Simulation summary

A gain peak (mostly the antisymmetric C-H stretch of CH3 bonded to N) in the infrared difference spectrum (after less before, reacting groups only, field normal to the surface, 20 cm-1 line width) of the step Mg-O-H* + Hf(NMe2)4 → Mg-O-Hf(NMe2)3* + HNMe2 (earlier: MgCp2 binds at O-H and loses Cp as CpH, then H2O replaces the grafted group's Cp with OH, releasing CpH) on (101)-oriented alpha-cristobalite SiO₂ with 4.9 Q3 Si-OH surface sites per nm² (slab model with a cell area of 1.6 nm²) was studied in r2SCAN+rVV10 (remark: such values missed their lab check in r2SCAN+rVV10; other bonds also changed, which the equation doesn't show; the product may have lower forms), where its harmonic wavenumber equals 2983 cm^-1.